DFT results

compound & system & theory & remark & energy of reactive adsorption from the gas phase, negative for exothermic adsorption [eV] \\
\hline
SiH4 adsorbed on hydroxylated wurtzite ZnO(0001) with 5.6 bridging OH per nm² & coverage 0.92 per nm², reacted: split into SiH3 (on O) and H (on Zn), 1 Si-H bond opened & r2SCAN+rVV10 & not checked against measurements; the slab has an unscreened polarization field; other products may be lower & -1.35 \\
Br2 adsorbed on bare Si(100), with buckled dimers (p(2×2)) & coverage 0.85 per nm², reacted: split into 2 × Br (on Si), 1 Br-Br bond opened & r2SCAN+rVV10 & this method missed its lab check & -4.94 \\
Br2 adsorbed on a bare TiSi2 (C54) (001) slab & coverage 0.64 per nm², reacted: split into 2 × Br (on Ti), 1 Br-Br bond opened & rev-vdW-DF2 & not checked against measurements; the thin slab distorts; the surface is metastable, as it has a lower form & -5.06 \\
MgCp2 adsorbed on bare θ-TaN(0001), ending in Ta & coverage 1.12 per nm², reacted: split into MgC10H8 (on Ta) and 2 × H (on Ta), 5 Mg-C and 2 C-H bonds opened & vdW-DF2 & the same calculation in r2SCAN+rVV10 missed its lab check; the surface is metastable, as it has a lower form; other products may be lower & -4.08 \\
acetylacetone (enol) adsorbed on amorphous SiO2 with 4.1 Si-CH3 per nm² & coverage 0.69 per nm², reacted: C6H11O2 (with CH3 from the surface, on Si), 1 O-H bond opened and 1 C-C and 1 O-H bonds formed & r2SCAN+rVV10 & not checked against measurements; one small patch, and a learned potential made the glass; other products may be lower & -1.43 \\
ZnMe2 adsorbed on bare Ru(0001) & coverage 0.99 per nm², reacted: split into ZnCH3 (on Ru) and CH3 (on Ru), 1 Zn-C bond opened & rev-vdW-DF2 & the same calculation in r2SCAN+rVV10 missed its lab check; other products may be lower & -2.21 \\
AlMe3 adsorbed on fluorinated anatase TiO2(001), with 4.7 terminal F per nm² & coverage 0.78 per nm², reacted: split into AlCH3 (on F and O) and C2H6 (unbound), 2 Al-C bonds opened and 1 C-C bond formed & r2SCAN+rVV10 & not checked against measurements; electrons probably enter the slab's conduction band, so it's sensitive to the cell and method; the real surface's reconstruction is left out; counts from the monomer, though the vapour can be largely dimers; other products may be lower & -3.07 \\
XeF2 adsorbed on Cl-terminated Ge(100)-(2×1) with one Cl per dimer atom & coverage 0.78 per nm², reacted: split into Xe (unbound) and 2 × F (on Ge), 2 Xe-F bonds opened & r2SCAN+rVV10 & not checked against measurements; other products may be lower & -5.19 \\
AlMe3 adsorbed on chlorinated α-Al2O3(0001), with 5.1 terminal Cl and 5.1 bridging OH per nm² & coverage 0.73 per nm², reacted: split into AlC2H6Cl (with Cl from the surface, on Cl) and CH3 (on Al), 1 Al-C bond opened & r2SCAN+rVV10 & not checked against measurements; counts from the monomer, though the vapour can be largely dimers; other products may be lower & -0.91 \\
hydroxylated bixbyite In2O3(111) (3.4 bridging OH per nm²) with adsorbed HBr & coverage 0.56 per nm², reacted: split into Br (on In) and H (on O), 1 Br-H bond opened & HSE06-D3//r2SCAN+rVV10 & not checked against measurements; other products may be lower & -2.29 \\
CF adsorbed on TiN(111), with a full layer of NH in the places of the next N & coverage 1.08 per nm², reacted: split into CHN (with NH from the surface, unbound) and F (on Ti), 1 C-F bond opened & r2SCAN+rVV10 & not checked against measurements; an idealized termination; other products may be lower & -4.18 \\
HCl adsorbed on amorphous Si2N2O with 1.7 NH2, 3.4 OH and 3.4 NH per nm² & coverage 0.85 per nm², reacted: split into Cl (unbound) and H (on N), 1 Cl-H bond opened & ωB97M-V//r2SCAN+rVV10 & not checked against measurements; one small patch, and a learned potential made the glass; the surface is metastable, as it has a lower form; other products may be lower & -0.97 \\
SiH3(NMe2) adsorbed on bare amorphous InGaZnO4 & coverage 0.86 per nm², reacted: split into SiC2H8N (on O and Zn) and H (on Ga), 1 Si-H bond opened & ωB97M-V//r2SCAN+rVV10 & not checked against measurements; one small patch, and a learned potential made the glass; other products may be lower & -3.28 \\
tricarbonyl(1,3-cyclohexadiene)ruthenium adsorbed on Mo(110), with half a layer of O in threefold hollows (2×1) & coverage 0.89 per nm², reacted: split into RuC8H8O2 (on Mo and O) and CO (on Mo), 3 Ru-C bonds opened & rev-vdW-DF2 & not checked against measurements; other products may be lower & -1.64 \\
GaMe3/Rh(111) (bare surface) & coverage 1.01 per nm², reacted: split into GaCH3 (on Rh) and 2 × CH3 (on Rh), 2 Ga-C bonds opened & vdW-DF2 & the same calculation in r2SCAN+rVV10 missed its lab check & -1.93 \\
AlMe2Cl adsorbed on AlN(0001), with three F for every four top Al atoms & coverage 1.00 per nm², reacted: split into AlC2H6 (on Al and F) and Cl (on Al), 1 Al-Cl bond opened & RPBE-D3//r2SCAN+rVV10 & not checked against measurements; the slab has an unscreened polarization field; counts from the monomer, though the vapour can be largely dimers; other products may be lower & -3.31 \\
MoO2Cl2 adsorbed on bare monoclinic HfO2(001) & coverage 0.95 per nm², reacted: split into MoO2Cl (on Hf and O) and Cl (on Hf), 1 Mo-Cl bond opened & rev-vdW-DF2//r2SCAN+rVV10 & not checked against measurements; the surface is metastable, as it has a lower form; other products may be lower & -3.62 \\
SiCl4 adsorbed on GaN(0001) with NH2 on 3/4 of the top Ga atoms and NH3 on the remaining 1/4 & coverage 0.95 per nm², reacted: split into SiNH2Cl3 (with NH2 from the surface, unbound) and Cl (on Ga), 1 Si-Cl bond opened & r2SCAN+rVV10 & not checked against measurements; the slab has an unscreened polarization field; other products may be lower & -1.59 \\
NH3/GaAs(110)-(OH,H) with one OH on every top Ga and one H on every top As & coverage 0.74 per nm², reacted: NH4 (with H from the surface, unbound) & RPBE-D3//r2SCAN+rVV10 & not checked against measurements; the surface is metastable, as it has a lower form; other products may be lower & -1.15 \\
HCl adsorbed on hydroxylated monoclinic ZrO2(-111), with 2.3 terminal OH, 2.3 bridging OH and 2.3 H2O per nm² & coverage 0.75 per nm², reacted: split into Cl (on Zr) and H (on O), 1 Cl-H bond opened & ωB97M-V//r2SCAN+rVV10 & not checked against measurements; other products may be lower & -1.75 \\
DMAS on bare Pt(111) & coverage 0.94 per nm², reacted: split into SiC2H6N (on Pt) and 3 × H (on Pt), 3 Si-H bonds opened & r2SCAN+rVV10 & this method missed its lab check & -4.58 \\
HCl adsorbed on bare tetragonal SrTiO3(001), TiO2-ended & coverage 0.83 per nm², reacted: split into Cl (on Ti) and H (on O), 1 Cl-H bond opened & ωB97M-V//r2SCAN+rVV10 & not checked against measurements; the real surface's reconstruction is left out; other products may be lower & -1.96 \\
H2O adsorbate on a clean bixbyite Y2O3(111) slab & coverage 0.52 per nm², reacted: split into OH (on Y) and H (on O), 1 O-H bond opened & rev-vdW-DF2//r2SCAN+rVV10 & other products may be lower & -2.24 \\
In(CH3)3 on bare W(110) & coverage 0.88 per nm², reacted: split into InCH3 (on W) and 2 × CH3 (on W), 2 In-C bonds opened & rev-vdW-DF2 & the same calculation in r2SCAN+rVV10 missed its lab check & -4.13 \\